Within r2SCAN ΔSCF on r2SCAN+rVV10 geometries, a Cl atom (bonded to P; one of 3 alike) of intact adsorbed PCl3 on bare α-Al2O3(0001) (coverage 0.73 per nm²) (remark: not checked against measurements; at best metastable, as a reacted form is lower) is found to have an initial-state term of ΔEB(Cl 2p3/2) relative to Cl attached to P in PCl3 gas of 0.84 eV.